Simulation summary

Q: What does HSEsol+SOC give for the (001) facet of WIr₂Al₈ (space group Immm) (5.5 Å film)?
A: The density of states N(E) averaged over approximately EF ± 0.2 eV is 0.411 states/eV per atom.

Q: What does DFT (PBEsol) give for the (001) facet of BiCoO₃ (space group Pnma) (10.6 Å film) (remark: doubtful: this method may have relaxed the cell to another structure than the given one)?
A: The work function φ is 4.71 eV.